Simulation summary

crystal  system  method  minimum adsorbate–surface C–Ir distance [angstrom]  largest C-C bond length inside the adsorbate [angstrom]  r(C–H) within the adsorbate [angstrom]
CCHCHC adsorbed on Ir(111) precovered with 3.9 N per nm²  1.03 nm² cell  rev-vdW-DF2  2.00  1.48  1.09